Calculated properties

Calculations on β-diplatinum silicide (+3.38% shear deformation between [0001] and [1-100]) with PBEsol yield a density of states within about 0.2 eV of the Fermi level of 0.203 states/eV per atom, an energy relative to the unstrained cell of 5.145 meV/atom and a shear stress of 3.382 GPa.
Calculations on carbon ditelluride (space group #64) (at 3 GPa) with HSE06+D3(BJ) yield a density of states within about 0.2 eV of the Fermi level of 0.062 states/eV per atom.